MS-PBEl gives tetragonal HfWGe2Si2 (P4mm, no. 99) (same cell size and shape as NbWGe2Si2) a density of states N(E) averaged over approximately E_F ± 0.2 eV of 0.283 states/eV per atom.
hybrid DFT (HSE06) gives tetragonal Hf4IrAu (P4/mmm, no. 123) a density of states N(E) averaged over approximately E_F ± 0.2 eV of 0.338 states/eV per atom.